Compound; Space group; Case; Theory; Remark; Result
the gas-phase reaction AlH2(OtBu) → AlH2(OH) + Me2C=CH2; -; -; ωB97M-V//PBE0-D3(BJ); not checked against measurements; "activation enthalpy at 298 K (one step) 248.5 kJ/mol; Gibbs energy of activation at 298 K and 1 bar (one step) 245 kJ/mol; Gibbs energy of activation at 500 K and 1 bar (one step) 243 kJ/mol; Gibbs energy of activation at 700 K and 1 bar (one step) 240 kJ/mol"
amorphous In-Zn oxide (In:Zn = 5:1); -; nearest metal to an H on metal at an O vacancy holding one H (charge +1); LAK ΔSCF on r2SCAN geometries; "not checked against measurements; a learned potential made the glass; without the cell's charged background, about 0.2 eV higher per unit of positive charge"; "core-level In 3d binding-energy shift (relative to its element's mean in the defect-free film, mean over 4 sites where that is In) 0.23 eV; core-level In 3d binding-energy shift (relative to its element's mean in the defect-free film, lowest of 4 sites where that is In) -0.28 eV; core-level In 3d binding-energy shift (relative to its element's mean in the defect-free film, highest of 4 sites where that is In) 0.43 eV"
a-InGaZnO4 cooled at a rate of 3 × 10¹² K/s; -; "O atom (bonded to 2 In, 1 Ga and 1 Zn; 3.20 Å from the defect) at interstitial H (charge -1; as H on metal; nearest metals In at 1.9 Å, Zn at 1.9 Å, Zn at 2.5 Å, In at 3.2 Å and In at 3.3 Å)"; r²SCAN; "not checked against measurements; a learned potential made the glass; usually not the lowest form at this charge; includes a lasting rearrangement of the glass; without the cell's charged background, about 0.2 eV higher per unit of positive charge; with the core hole its sign may differ"; "initial-state O 1s binding-energy shift (relative to its element's mean in the defect-free film) 0.16 eV; initial-state O 1s binding-energy shift (relative to the same atom without the defect) 0.10 eV"
Ta(NtBu)(NEt2)3 adsorbed on hydroxylated monoclinic HfO2(-111), with 2.3 terminal OH and 2.3 bridging OH per nm²; -; coverage 0.57 per nm², reacted: TaC16H40N4 (with H from the surface, on O); HSE06-D3//r2SCAN+rVV10; "not checked against measurements; other products may be lower"; reactive adsorption energy from the gas (negative if exothermic) -2.04 eV
fcc Ir(100) with surface roughness modeled by 0.75 monolayer of extra Ir atoms at randomly chosen lattice positions; -; arithmetic mean, n = 2 samples, simulation cell 118 Å² in area; LAK + Boltzmann transport; the same calculation in r2SCAN missed its lab check; "diffuseness 1 - p of electron scattering (share of drift momentum lost, 0 if specular) 0.813; added resistivity times thickness per surface of a thick film 6.10 μΩ cm nm"
a-In–Ga–Zn–O with cation ratio In:Ga:Zn = 2:2:1; -; Ga atom (bonded to 4 O at 1.83 to 1.86 Å), pristine structure from quench run 1; r²SCAN; "such values missed their lab check; a learned potential made the glass"; "quadrupole coupling C_Q of ⁷¹Ga -13.4 MHz; field-gradient asymmetry η 0.88"
gas-phase dissociative electron attachment e⁻ + TeH(OMe) → Te(OMe)⁻ + H; -; -; r2SCAN-D4//ωB97X-D3(BJ); not checked against measurements; thermochemical threshold energy at 0 K 0.74 eV
pre-reaction complex of the gas-phase protolysis AlH(CH3)2 + N2H4 → Al(NH2NH)(CH3)2 + H2; -; spin singlet; PW6B95-D3(BJ)//ωB97X-D3(BJ); not checked against measurements; enthalpy at 298 K relative to the separated reactants -107.6 kJ/mol
hydrolytic scission of the Si–C bond of SiF3–CH3, a molecular model of low-k organosilicate glass, promoted by ethylenediamine (EDA) in water; -; 3 additional explicit water molecules, 1 M etchant, associative mechanism; r2SCAN-D4/SMD//B3LYP-D4; this method missed its lab check; "Gibbs energy barrier at 25 °C (largest rise from the reactants or any minimum reached first) 124.7 kJ/mol; log10 of the Eyring rate per bond in s⁻¹ (25 °C, 1 mol/L of etchant) -9.1"
LaRh3Si2; Imma; r2SCAN structure, axes c < a < b; LAK; -; "product ρλ of resistivity and mean free path (constant mean free path, along a) 27.7 ×10⁻¹⁶ Ω m²; product ρλ of resistivity and mean free path (constant mean free path, along b) 46.3 ×10⁻¹⁶ Ω m²; product ρλ of resistivity and mean free path (constant mean free path, along c) 62.1 ×10⁻¹⁶ Ω m²; product ρλ of resistivity and mean free path (constant mean free path, from the conductivity's mean over directions) 40.7 ×10⁻¹⁶ Ω m²"
β-Si3N4(0001) surface with 6.0 NH2 groups and 6.0 NH groups per nm²; -; etch step (*N)2(*NH)SiCl + H2O(g) → (*N)2SiCl(OH)···*NH2 (H2O adding across the Si-N back bond (to *NH)), lateral cell size: 1.50 nm²; RPBE//r2SCAN+rVV10; not checked against measurements; "adsorption energy before reaction (negative if bound) -0.12 eV; reaction energy (from the separated reactants to the product, at the best site found) 1.68 eV"
aqueous species MoO3(H3SiO4)⁻; -; "tetrahedral, singlet, ligand bound by 1 O, protonated at O ×3; ligand, in any protonation state: silicate"; B3LYP-D4/C-PCM with 12 explicit outer waters; -; "mean bond length from Mo to the ligand's O 1.883 Å; mean bond length from Mo to oxo 1.738 Å; number of hydrogen bonds donated to the outer waters 2; number of hydrogen bonds accepted from the outer waters 6"
mercury at the Σ5 (210)[001] symmetric tilt grain boundary in fcc aluminum; -; 1 solute atom per 0.89 nm²; RPBE; only its sign in r2SCAN was checked against measurements; Rice-Wang change in the work of separation per solute atom (negative if embrittling) (solute at its most stable site on either fracture surface) -0.63 eV
aqueous [AuCl2(H2O)2]⁺; -; square planar, singlet; ωB97M-V/SMD//B3LYP-D4 with no outer waters; -; "intrinsic atomic orbital charge on Au 1.30 e; mean intrinsic atomic orbital charge per Cl ligand -0.38 e; mean intrinsic atomic orbital charge per water ligand 0.24 e; intrinsic atomic orbital charge on the most positive H 0.468 e"
elementary step RhCl2* → RhCl* + Cl* on Cl-covered Rh(211) with 3.7 preadsorbed Cl atoms per nm²; -; periodic surface cell of 1.07 square nanometres; RPBE//rev-vdW-DF2; this method puts whole depositions too far uphill; reaction energy (each species adsorbed separately) 0.10 eV
gaseous SiMe3(NH2); -; name: aminotrimethylsilane; ωB97M-V//ωB97X-D3(BJ); not checked against measurements; "vertical ionization energy 9.27 eV; adiabatic ionization energy 8.77 eV"
the reaction MoN(CO)* → MoN* + CO* on Mo/N-terminated β-Mo2N(001); -; -; harmonic transition-state theory on rev-vdW-DF2; "this method missed its lab check on barriers; the saddle is mainly another motion than the bond's breaking"; "log10 of the forward rate constant in s⁻¹ (200 °C) 10.3; log10 of the forward rate constant in s⁻¹ (300 °C) 10.8; log10 of the forward rate constant in s⁻¹ (400 °C) 11.1; log10 of the backward rate constant in s⁻¹ (300 °C, per site at unit coverages) 10.6"
OH-terminated amorphous Al2O3 (7.2 OH nm⁻²); -; "reaction O-[C4H12NSi]* + Ru(EtCp)2 → O-Ru(EtCp)* + [C4H12NSi]EtCp (Ru(EtCp)2 = bis(ethylcyclopentadienyl)ruthenium) at a full inhibitor layer of bis(dimethylamino)dimethylsilane (bound by SiMe2(NMe2)2 + H* → SiC4H12N* + C2H7N; 1.8 per nm²), less one molecule per cell,, 1.11 nm² periodic slab model"; rev-vdW-DF2//r2SCAN+rVV10; "not checked against measurements; one patch of a glass that a learned potential made; the slab has a lower form"; "reaction energy (from the separated reactants to the adsorbed products) 3.04 eV; reaction energy (from the separated reactants to the separated products) 3.65 eV"
bare Mo(110); -; "reaction SiMe3* → SiMe2* + Me* (further dissociation; following SiMe3(NMe2) → SiMe3* + NMe2*; the grafted Si is bonded to three Mo of the surface), 1.12 nm² cell"; r2SCAN+rVV10; not checked against measurements; "reaction energy 0.07 eV; reaction energy (to the product, at the best site found) -0.31 eV"
gas-phase dissociative electron attachment e⁻ + Ge(vinyl)3 → Ge(vinyl)2⁻ + C2H3; -; -; PBE0-D3(BJ)//ωB97X-D3(BJ); not checked against measurements; thermochemical threshold energy at 0 K 1.30 eV
OH-terminated amorphous SiO2 (4.1 OH nm⁻²); -; "reaction [CH3O3S]* + HfCp(NMe2)3 → NMe2* + [CH3O3S]Hf(C5H5)(NMe2)2 (HfCp(NMe2)3 = (cyclopentadienyl)tris(dimethylamido)hafnium) at a full inhibitor layer of methanesulfonic acid (bound by MeSO3H + OH* → CH3SO3* + H2O; 3.4 per nm²), supercell area 1.45 nm², p_gas = 10 Pa"; transition-state theory on HSE06-D3(BJ)//r2SCAN+rVV10; "not checked against measurements; an unconfirmed saddle; one patch of a glass that a learned potential made; the slab has a lower form; with estimated vibrations"; "log10 of the net rate per site in s⁻¹, ignoring competing reactions (150 °C) -14.2; log10 of the net rate per site in s⁻¹, ignoring competing reactions (250 °C) -12.5; log10 of the net rate per site in s⁻¹, ignoring competing reactions (350 °C) -11.3"
rutile TiO2 with 1 O replaced by N and 1 interstitial hydrogen in a supercell of 16 formula units; -; most stable ordering identified (Cm), optimized at zero stress; r2SCAN+rVV10; "not checked against measurements; the rutile cell can't hold a distortion that may lower it"; "mean bond length of Ti 1.955 Å; shortest bond of Ti 1.862 Å; effective coordination number of Ti 5.9; largest displacement of Ti from its ideal site 0.15 Å; largest displacement of N from its ideal site 0.19 Å; largest displacement of O from its ideal site 0.08 Å"
H2 adsorbed on Ru(0001) precovered with 1.3 chd per nm²; -; 1.59 nm² cell, chd: 1,3-cyclohexadiene; rev-vdW-DF2; "this method missed its lab check on clean surfaces; the search may have missed a lower arrangement of the layer"; adsorption energy (negative if bound) -0.47 eV
180° (100) wall between ferroelectric domains of Pca21 orthorhombic ZrO2; -; -1.5% a-axis and 0% b-axis strain transverse to the polar axis, tetragonal pattern maintained, polar layers half a cell out of registry; HSE06 on r2SCAN+rVV10 geometries; not checked against measurements; "calculated band gap (of a single domain, on the supercell's k-mesh) 5.55 eV; calculated band gap (with the walls, on the supercell's k-mesh) 5.54 eV; valence band edge relative to a single domain's 0.01 eV; conduction band edge relative to a single domain's 0.01 eV"